DFT results

isolated Al adatom on Al(111) with 0.25 ML of Pd substituted into the surface layer | transition-state theory on r2SCAN+rVV10 (remark: not checked against measurements; the added element's arrangement is assumed) | hopping rate per path in the easiest direction at 25 °C: 8700 s⁻¹ | hopping rate per path in the easiest direction at 100 °C: 540000 s⁻¹ | hopping rate per path in the easiest direction at 250 °C: 6.1e+07 s⁻¹ | hopping rate per path in the easiest direction at 400 °C: 8.3e+08 s⁻¹